Simulation summary

With DFT (r2SCAN), we obtain for the (001) surface of La2Pd5Cu5 [Cmmm] a surface energy of 1.5 J/m².
With r2SCANh, we obtain for Zn7Sn(O2)8 [R-3] a calculated band gap of 2.8 eV.
Calculations on Cu8Ti15SbO40 [P1] with hybrid DFT (HSE06) yield a magnetic moment of 0.1 μB per atom.
With DFT (r2SCAN), we obtain for Bi3NbO7 [C2221] a depth of the self-trapped hole's level of 1.26 eV and a hole self-trapping energy of 0.495 eV.
Calculations on CuSiAsTe [R3m] with r2SCAN+rVV10 yield a magnetic moment of 0.0 μB per atom.
With r2SCAN+rVV10, we obtain for rhombohedral thulium(III) carbodiimide (remark: 4f moments left out) a magnetic moment of 0.0 μB per atom.
Calculations on an In2MoO6(110) slab [P42/mnm] with r2SCAN+rVV10 yield a surface energy of 1.0 J/m².
Calculations on a Fe5Co6Ge(011) slab [Immm] with DFT (r2SCAN) yield a surface energy of 2.5 J/m².
Calculations on YMgPd [P-62m] with RPBE (remark: −1.17 eV on another face) yield an adsorption energy of CO by RPBE of -1.94 eV.
With DFT (r2SCAN), we obtain for Pd2Ge [I4/mmm] a volume of 16 Å³ per atom.
Calculations on Mo16Ni31Ir [Fmm2] with DFT (PBEsol) yield a magnetic moment of 0.0 μB per atom.
With DFT (r2SCAN), we obtain for Ti4V3 [P21/m] a magnetic moment of 0.0 μB per atom.
Calculations on the (111) surface of Ta2Ge [I4/mcm] with DFT (r2SCAN) yield a surface energy of 2.1 J/m².
With DFT (r2SCAN), we obtain for Sr5MgNb36O96 [C2] a formation energy of -3.0 eV per atom.
Calculations on Li3ScI6 [C2] with r2SCAN+rVV10 yield a magnetic moment of 0.0 μB per atom.
Calculations on a chalcopyrite copper aluminium ditelluride(110) slab with r2SCAN+rVV10 yield an ionization energy of 5.2 eV.